nitrogen substituting for oxygen in amorphous indium gallium zinc oxide (In:Ga:Zn = 10:1:1), O site, pre-defect bonds to In of 2.01/2.12/2.14 Å, E<sub>F</sub> = E<sub>C</sub>, vs. ½N<sub>2</sub> and ½O<sub>2</sub>
functional: HSE
remark: a learned potential made the glass; not checked against measurements, and a related check on crystals missed; a single hole may be bound too weakly; one site in one model
formation energy in charge state 0: 4.73 eV

adsorbed CHNH<sub>2</sub> on Co(0001)
functional: r²SCAN+rVV10//rev-vdW-DF2
remark: the same calculation in rev-vdW-DF2 missed its lab check
formation energy taking CH<sub>4</sub>(g), NH<sub>3</sub>(g) and H<sub>2</sub>(g) as reference states: 1.30 eV

Al(CH<sub>3</sub>CH(CH<sub>2</sub>)CH<sub>3</sub>)3I* on γ-TiAl(110) with Al termination
functional: rev-vdW-DF2
remark: this method missed its lab check
formation energy referenced to solid Al and gas-phase CH<sub>4</sub>, HI and H<sub>2</sub>: 5.20 eV

Al(CH3CH(CH2)CH3) adsorbed on Al-terminated Al3Ta(110)
functional: RPBE//rev-vdW-DF2
remark: the same calculation in rev-vdW-DF2 missed its lab check
E<sub>form</sub> (ref. Al(s), CH<sub>4</sub>(g), H<sub>2</sub>(g)): 3.42 eV

F on O's site in amorphous In-Ga-Zn oxide (In:Ga:Zn = 1:1:2), mean over sites, Fermi level at the conduction band minimum, against ½F2 and ½O2
functional: r²SCAN
remark: a learned potential made the glass; not checked against measurements
formation energy in charge state +1: -0.89 eV

interstitial H in amorphous InGaZnO4 of low density (5.24 g/cm³), mean over sites, Fermi level at the conduction band minimum, against ½H2
functional: HISS
remark: a learned potential made the glass; not checked against measurements; some of its traps are shallow in r2SCAN, and may ionise in a larger cell
formation energy in charge state -1: 0.00 eV

adsorbed CH<sub>3</sub>NHCH on Rh(111)
functional: optB88-vdW//rev-vdW-DF2
remark: the same calculation in rev-vdW-DF2 missed its lab check
formation energy taking CH<sub>4</sub>(g), NH<sub>3</sub>(g) and H<sub>2</sub>(g) as reference states: 1.25 eV

OH adsorbate on the Al termination of θ-CuAl<sub>2</sub>(001) with an existing oxygen adlayer of 13.7 atoms nm⁻², surface cell area 1.46 nm²
functional: RPBE//rev-vdW-DF2
remark: the same calculation in rev-vdW-DF2 missed its lab check on clean surfaces; the surface itself rearranges; the layer rearranges into a lower form than its reference; the layer has a lower arrangement that the search missed; may include a further rebuilding of the surface
formation energy ΔE<sub>f</sub> with respect to gaseous H<sub>2</sub>O and H<sub>2</sub>: -1.94 eV
adsorption energy difference from the bare surface (positive if weaker): -0.83 eV

NbF<sub>2</sub> on the Si-terminated (10-12) surface of NbSi<sub>2</sub>
functional: rev-vdW-DF2
remark: this method missed its lab check; the surface itself rearranges
E<sub>form</sub> (ref. Nb(s), HF(g), H<sub>2</sub>(g)): -2.73 eV

CH₃C(C)N adsorbed on NiAl(110) exposing both Al and Ni atoms
functional: RPBE//rev-vdW-DF2
remark: the same calculation in rev-vdW-DF2 missed its lab check
formation energy taking CH<sub>4</sub>(g), NH<sub>3</sub>(g) and H<sub>2</sub>(g) as reference states: 5.30 eV

interstitial F in amorphous In-Ga-Zn-O with an In:Ga:Zn atomic ratio of 5:1:3, fluoride site at q = -1, bond lengths F–Zn 2.02 Å, F–In 2.33 and 2.38 Å, Fermi level at the CBM, relative to ½F<sub>2</sub>
functional: r²SCAN
remark: a learned potential made the glass; not checked against measurements; one site in one model
formation energy in charge state -1: -2.93 eV

Cu(CH3N(CH3)CH2C(CH3)O)(dmap) adsorbed on Cu(111), dmap: 1-dimethylamino-2-propoxide
functional: rev-vdW-DF2
remark: this method missed its lab check
ΔE<sub>f</sub> (vs. Cu(s), CH<sub>4</sub>(g), H<sub>2</sub>O(g), NH<sub>3</sub>(g), H<sub>2</sub>(g)): 8.63 eV

interstitial O in amorphous In-Zn oxide (In:Zn = 2:1), at a site where it rests at charge 0 as a peroxide ion, with O bonded to In at 2.07 Å, In at 2.37 Å, and O bonded to Zn at 2.02 Å, In at 2.26 Å, In at 2.28 Å, Fermi level at the conduction band minimum, against ½O2
functional: HSE
remark: a learned potential made the glass; not checked against measurements, and a related check on crystals missed; a single hole may be bound too weakly; one site in one model; includes a lasting rearrangement of the glass
formation energy in charge state -1: 0.65 eV

CNH<sub>2</sub> adspecies on the Si termination of C54 TiSi<sub>2</sub>(111)
functional: RPBE//rev-vdW-DF2
remark: the same calculation in rev-vdW-DF2 missed its lab check
formation energy taking CH<sub>4</sub>(g), NH<sub>3</sub>(g) and H<sub>2</sub>(g) as reference states: 2.55 eV

adsorbed Zn(C<sub>2</sub>H<sub>5</sub>) on Ni(111)
functional: rev-vdW-DF2
remark: this method missed its lab check
E<sub>form</sub> (ref. Zn(s), CH<sub>4</sub>(g), H<sub>2</sub>(g)): 0.63 eV

B adsorbed atomically on IrSi(011) with Si termination (axes b < a < c)
functional: optB88-vdW//rev-vdW-DF2
remark: the same calculation in rev-vdW-DF2 missed its lab check
formation energy ΔE<sub>f</sub> with respect to gaseous BH<sub>3</sub> and H<sub>2</sub>: -0.04 eV

interstitial F in amorphous Ga-Zn oxide (Ga:Zn = 5:1), at a site where it rests at charge -1 as a fluoride ion, with F bonded to Ga at 1.95 Å, Zn at 2.02 Å, Fermi level at the conduction band minimum, against ½F2
functional: HSE06 (relaxed in HSE06)
remark: a learned potential made the glass; not checked against measurements; one site in one model
formation energy in charge state -1: -3.89 eV

isolated surface vacancy on fcc-Ir(100), without surface reconstruction
functional: RPBE
remark: not checked against measurements
E^f with respect to bulk: 0.59 eV

adsorbed CH<sub>2</sub>C(C)C(C)CH on Ru(10-11)
functional: rev-vdW-DF2
remark: this method missed its lab check
formation energy ΔE<sub>f</sub> with respect to gaseous CH<sub>4</sub> and H<sub>2</sub>: 5.43 eV

Ti(CH3CH(CH3)O)2(NH) adsorbed on N/Ti-terminated TiN(100)
functional: rev-vdW-DF2
remark: this method missed its lab check
ΔE<sub>f</sub> (vs. Ti(s), CH<sub>4</sub>(g), H<sub>2</sub>O(g), NH<sub>3</sub>(g), H<sub>2</sub>(g)): -0.39 eV

an interstitial O2 molecule in amorphous In-Ga-Zn oxide (In:Ga:Zn = 3:1:1), at a site beside a void where it rests at charge 0 as a triplet O2 molecule, with O bonded to no metal, and O bonded to no metal, Fermi level at the conduction band minimum, against O2 gas
functional: HSE06 (relaxed in HSE06)
remark: a learned potential made the glass; not checked against measurements, and a related check on crystals missed; without dispersion; one site in one model
formation energy in charge state 0: 1.21 eV

Ta(CH<sub>3</sub>)NCl<sub>2</sub>/ε-TaN(10-11) (N-terminated surface)
functional: RPBE//rev-vdW-DF2
remark: the same calculation in rev-vdW-DF2 missed its lab check
ΔE<sub>f</sub> (vs. Ta(s), CH<sub>4</sub>(g), HCl(g), NH<sub>3</sub>(g), H<sub>2</sub>(g)): -3.69 eV

SiH<sub>3</sub>SiH on the Si-terminated (10-12) surface of TaSi<sub>2</sub>
functional: RPBE//rev-vdW-DF2
remark: the same calculation in rev-vdW-DF2 missed its lab check
formation energy ΔE<sub>f</sub> with respect to gaseous SiH<sub>4</sub> and H<sub>2</sub>: -0.50 eV

CH3O adsorbed on Mo(110) precovered with 1.7 PhEt per nm², 1.75 nm² cell, PhEt: ethylbenzene
functional: r²SCAN+rVV10//rev-vdW-DF2
remark: the same calculation in rev-vdW-DF2 missed its lab check on clean surfaces; the search may have missed a lower arrangement of the layer
formation energy taking CH<sub>4</sub>(g), H<sub>2</sub>O(g) and H<sub>2</sub>(g) as reference states: -0.34 eV